DFT results

According to rev-vdW-DF2, P substituting for Se (site 3 of 4) in Hf3TiSe8 [P-3m1] (1 in 24) has a computed HOMO-LUMO energy gap ΔE_HL of 0.000 eV.
According to HISS, N replacing O (4-fold site) in LaSbO4 [C2/c] (sublattice concentration 1/16) has a computed HOMO-LUMO energy gap ΔE_HL of 3.614 eV, a total spin magnetic moment of the cell of 1 Bohr magnetons and a maximum atom-resolved spin moment of 0.757 Bohr magnetons.
At the HSE06 hybrid DFT level, Si replacing As in Cu2CaSrAs2 [P-3m1] (sublattice concentration 1/8) shows a computed HOMO-LUMO energy gap ΔE_HL of 0.000 eV.
At the HSE06 hybrid DFT level, Sn replacing P (site 4 of 4) in Al2InBP4 [Pm] (sublattice concentration 1/16) shows a computed HOMO-LUMO energy gap ΔE_HL of 0.000 eV.
At the HSE06 hybrid DFT level, a neutral Ca vacancy in CaCrF6 [R-3] (32-atom cell) shows a computed HOMO-LUMO energy gap ΔE_HL of 0.069 eV, a total spin magnetic moment of the cell of 6 Bohr magnetons and a maximum atom-resolved spin moment of 1.929 Bohr magnetons.
At the DD-r2SCANH level, a neutral N vacancy (site 2 of 6) in ScGa2Al3N6 [P3m1] (36-atom cell) shows a computed HOMO-LUMO energy gap ΔE_HL of 1.655 eV, a total spin magnetic moment of the cell of 1 Bohr magnetons and a maximum atom-resolved spin moment of 0.151 Bohr magnetons.
At the HSE06 hybrid DFT level, PdTi4S8 [F-43m] shows a computed HOMO-LUMO energy gap ΔE_HL of 0.000 eV.
According to rev-vdW-DF2, Sn substituting for Ge (site 1 of 2) in gamma-GeSe [P63mc] (1 in 16) has a computed HOMO-LUMO energy gap ΔE_HL of 0.042 eV.
At the HSE06+D3(BJ) level, As replacing Si in SiCl2 [Pnma] (sublattice concentration 1/8) shows a computed HOMO-LUMO energy gap ΔE_HL of 0.000 eV.
At the HSE06 hybrid DFT level, Bi substituting for Cd in wurtzite-stannite Cu2CdGeS4 [Pmn21] (1 in 4) shows a computed HOMO-LUMO energy gap ΔE_HL of 0.896 eV, a total spin magnetic moment of the cell of 1 Bohr magnetons and a maximum atom-resolved spin moment of 0.311 Bohr magnetons.
According to DFT (PBEsol), neutral antisite Se on the Hg sublattice (site 3 of 3) in Hg6CdSeTe6 [Imm2] (supercell of 28 atoms) has a computed HOMO-LUMO energy gap ΔE_HL of 0.026 eV.
At the DD-RSH-CAM level, Ir replacing W in ReO3-type WO3 (sublattice concentration 1/8) shows a computed HOMO-LUMO energy gap ΔE_HL of 0.676 eV.